Calculated properties

r²SCAN+U+rVV10 predicts that VPu2Cl8 (space group C2/m, #12) has a barycentre of the filled part of the Cl 3p band referenced to the valence band edge Ev of -3.81 eV.

r²SCAN+rVV10 predicts that In2NiSe4 (space group P1, #1) has a barycentre of the filled part of the Se 4p band referenced to the valence band edge Ev of -2.80 eV.

r²SCAN+rVV10 gives ZnTl2CsCl5 (space group I4/mcm, #140) a barycentre of the filled part of the Zn 3d band referenced to the valence band edge Ev of -5.76 eV, a 3p orbital population per Cl atom (occupied states) of 5.6 and a barycentre of the filled part of the Cl 3p band referenced to the valence band edge Ev of -1.91 eV.

DFT (r2SCAN) gives CuY2RbS4 (space group Cmcm, #63) a barycentre of the filled part of the S 3p band referenced to the valence band edge Ev of -2.97 eV.

r²SCAN+rVV10 predicts that ordered Cs0.5Na0.5GeBr3 (space group C2/c, #15) has a barycentre of the filled part of the Br 4p band referenced to the valence band edge Ev of -1.91 eV.

r²SCAN+rVV10 predicts that C12H10HgSe2 (space group P21/c) has a barycentre of the filled part of the Se 4p band referenced to the valence band edge Ev of -2.26 eV.

r²SCAN+rVV10 predicts that SnAg2CaBr6 (space group R-3, #148) has a barycentre of the filled part of the Br 4p band referenced to the valence band edge Ev of -2.47 eV.

r²SCAN+rVV10 gives ordered Mg0.5Hg0.5SnP2 (space group I-4, #82) a barycentre of the filled part of the P 3p band referenced to the valence band edge Ev of -2.51 eV.

r²SCAN+rVV10 gives K2TlCaBr5 (space group Cmc21) a barycentre of the filled part of the Br 4p band referenced to the valence band edge Ev of -1.79 eV.

r²SCAN+rVV10 predicts that Sn5S2I6 (space group C2/m, #12) has a barycentre of the filled part of the I 5p band referenced to the valence band edge Ev of -2.19 eV.

r²SCAN+rVV10 gives AuInS2 (space group P21) a barycentre of the filled part of the S 3p band referenced to the valence band edge Ev of -3.27 eV.

r²SCAN+rVV10 gives Ga2CuSe3Cl (space group Cm, #8) a barycentre of the filled part of the Se 4p band referenced to the valence band edge Ev of -3.77 eV, a 3p orbital population per Cl atom (occupied states) of 5.4 and a barycentre of the filled part of the Cl 3p band referenced to the valence band edge Ev of -4.57 eV.